Simulation summary

formula; system; method; remark; log10 of the lowest-barrier hop's rate per second (charge 0, N2 moves to another place, at 100 °C); log10 of the lowest-barrier hop's rate per second (charge 0, N2 moves to another place, at 250 °C); log10 of the lowest-barrier hop's rate per second (charge 0, N2 moves to another place, at 400 °C)
(N₂)_i in a-InZnO (In:Zn = 1:1); averaged over sites lining the voids; HISS + transition-state theory with r²SCAN prefactors; "a learned potential made the glass; not checked against measurements; a lower hop is often missed; one hop doesn't show how mobile it is"; -9.0; -2.6; 0.9